compound; case; method; remark; result
a 3-atom W cluster on TiN(111), with a full layer of NH in the places of the next N; unreacted with the surface; PBEsol; "the same calculation in r2SCAN+rVV10 missed its lab check; rests on an intact structure that is metastable against reacting with the surface; an idealized termination"; energy of the heaped or upright form relative to the flat-lying form 0.10 eV
clean (110) surface of molybdenum; "C atom (bonded to O and Cr; one of 3 alike) of intact adsorbed Cr(CO)6, coverage = 0.89/nm2"; PBEsol ΔSCF on r2SCAN+rVV10 geometries; not checked against measurements; C 1s BE shift (adsorbate-free surface WF added, ref. C bound to O and Cr in Cr(CO)6 gas) -2.67 eV
N/W(110) with 3.5 N atoms nm⁻² adsorbed on the originally clean surface; removal of one surface atom as W(g), 0.85 nm² supercell; r2SCAN+rVV10; "not checked against measurements; an upper bound"; minimum removal energy over the sites sampled, any ligands coming from the surface 9.52 eV
the reaction CH3CH(CH3)OH* → CH3CH(CH2)OH* + H* on Ir(111) precovered with 1.9 (EtCp) per nm²; 1.61 nm² cell; rev-vdW-DF2; -; "length of the breaking C-H bond in the transition state 1.47 Å; ν‡ (magnitude of the imaginary frequency, fixed slab) 843 1/cm; q_ads(TS), net Bader charge 0.01 e; ZPE difference between transition state and initial state -0.14 eV"
the reaction Si2H6* → SiH3SiH2* + H* on Si-terminated TaSi2(10-12) precovered with 15.7 F per nm²; 1.53 nm² cell; optB88-vdW//rev-vdW-DF2; "the same calculation in rev-vdW-DF2 missed its lab check on clean surfaces' barriers; the layer has a lower arrangement that the search missed; the surface itself rearranges; counts from the reactant's rearranged layer; the search may have missed a lower arrangement of the layer; may include a further rebuilding of the surface"; energy of the activated complex relative to the reactant in the gas phase 0.31 eV
clean m-ZrO2(-111); "surface O atom (bonded to 2 Zr, and to O of the adsorbate; 0.1 Å above the adsorbate-free surface's top heavy atom) beside intact adsorbed O3, coverage = 0.75/nm2"; r2SCAN ΔSCF on r2SCAN+rVV10 geometries; "its lab check passed, but had no case like this; less sure, as electrons probably drifted into a level that the hole pulls down"; "O 1s binding energy (referenced to the vacuum level of the adsorbate-free surface, calibrated to one measured line) 537.26 eV; oxygen 1s core-electron binding energy shift (ΔCEBE) from the same level in the substrate 2.11 eV; ΔBE_final(O 1s) vs. substrate peak 0.29 eV"
a bilayer of HfSSe (Se-Hf-S from the bottom) on HfS2 sliding from AbC AcB to AbC BaC stacking; sites lettered from the bottom, anions in capitals, strained to a common lattice; LDA; not checked against measurements; "cell parameter a 3.591 Å; change in the electrostatic potential discontinuity, top-side minus bottom-side vacuum -179.6 mV; switchable out-of-plane polarization P_2D (half the absolute change in dipole per area) 0.795 pC/m; sliding barrier out of AbC AcB stacking 13.83 meV per unit cell; sliding energy barrier per unit area, starting from AbC AcB stacking 1.238 meV/Å²; sliding barrier out of AbC BaC stacking 9.27 meV per unit cell"
the transition state of the gas-phase protolysis Mo(OH)F5 + H2O → Mo(OH)2F4 + HF; singlet path; ωB97X-D3(BJ); -; "distance between the H and F atoms of the bond being made 1.09 Å; BO_Mayer(H–F) of the forming bond 0.56"
single Ga adatom on suspended monolayer 1H (trigonal prismatic) MoS2 with one Mo site occupied by Re; in its adsorbed configuration; r2SCAN+rVV10; -; "Bader partial charge of gallium 0.67 e; Hirshfeld spin moment of Ga 0.00 μ_B; total magnetization 0.0 μ_B; closest Ga–S distance 2.61 Å"
amorphous GaZnO_x (Ga/Zn = 1/2); "O atom (bonded to 4 Zn; 3.18 Å from the defect) at interstitial H (charge -1; as H on metal; nearest metals Ga at 1.7 Å, Zn at 1.7 Å, Ga at 2.6 Å, Zn at 2.9 Å and Zn at 3.3 Å)"; r²SCAN; "such values missed their lab check; a learned potential made the glass; usually not the lowest form at this charge"; "oxygen-17 quadrupolar coupling C_Q -1.35 MHz; quadrupole asymmetry parameter η 0.62"
an N vacancy with added H near the interface of Al2SiO5 on GaN(0001); 1.5 Å into the GaN from interface 1, the Ga face, (0001), of GaN against Al2SiO5; r²SCAN; "one site in one model; the passivant doesn't stay bonded at the defect; includes a wider rearrangement of the stack; its depth differs with its charge; the same calculation in HSE06 missed its lab check"; "(+4/+2) charge transition level above the VBM of GaN 1.21 eV; (+2/0) charge transition level above the VBM of GaN 2.00 eV"
atomic Cu on I(6.8 nm⁻²)/Al-terminated θ-CuAl2(001); supercell area of 1.46 nm²; rev-vdW-DF2; "the surface itself rearranges; an adsorbed atom has sunk below the surface; an adsorbed state may be short-lived"; "net Bader charge of the adsorbate -1.47 e; adsorption-induced work function change -0.07 eV; highest harmonic vibrational frequency of the adsorbate 193 1/cm"
regular aluminum-oxygen bond near the interface of amorphous Al2O3 on amorphous Si3N4; 1.1 Å into the amorphous Al2O3 from interface 1, total charge 0, reaction: Al-O + H2 → Al-H + H-O; HSE06 + transition-state theory with a kT/h prefactor; "one path at one site in one model; not checked against measurements"; "log10 k_f (k_f in s⁻¹, ZPE-corrected) at 125 °C -6.3; log10 k_f (k_f in s⁻¹, ZPE-corrected) at 400 °C 1.8; log10 of the backward rate constant in s⁻¹, including ZPE correction, at 125 °C 7.1; log10 of the backward rate constant in s⁻¹, including ZPE correction, at 400 °C 9.7"
Ge-I; (C_Ge–N_Ge) defect complex, at the measured lattice, charge -2, spin 1/2, about C1 symmetry, nucleus: Ge with 3 Ge at 2.49 to 2.53 Å, with the most spin; PBEsol on HSE06 geometries; "probably depends on the cell's size; the isotropic part lacks core polarization"; "isotropic ⁷³Ge hyperfine constant -128 MHz; anisotropic ⁷³Ge hyperfine coupling constant b (A∥ = a + 2b) -4.80 MHz"
the aqueous reaction H2O + Hf(OH)3(NH2) → NH3 + Hf(OH)4; undissociated molecules at 1 mol/L in pure water, no explicit solvent; ωB97M-V/C-PCM//B3LYP-D4; checked against only a few measurements; Δ_rG(25 °C) -69.5 kJ/mol
reaction [B(C2H4NO2)(OH)2] + C2H5NO2 ⇌ [B(C2H4NO2)(C2H5NO2)(OH)2] in aqueous solution; ligand, in any protonation state: glycinate; LC-ωPBE-D3(BJ)/SMD//B3LYP-D4 with no outer waters; not checked against measurements, and ωB97M-V/SMD's mean absolute error on binding constants is 9.3 log units; log K_eq at 25 °C -6.0